{"formula": "amorphous Nb₀.₅₁Zn₀.₂₆Ti₀.₂₃Ox", "xc": "r2SCAN with HSE06's shift", "remark": "a learned potential made the glass", "calculated Tauc gap [eV]": 4.232, "refractive index at 633 nm": 2.196}
{"formula": "amorphous Ge38S38Te24", "xc": "r2SCAN with HSE06's shift", "remark": "a learned potential made the glass", "refractive index at 1550 nm": 3.035}